Calculated properties

compound & space group & theory & atomic volume [A^3/atom] \\
\hline
V$_3$O$_8$H & P2$_1$/m, no. 11 & r2SCAN+rVV10 & 10.9 \\
Fe$_7$Mn$_6$ & I4/mmm, no. 139 & r²SCAN & 12.9 \\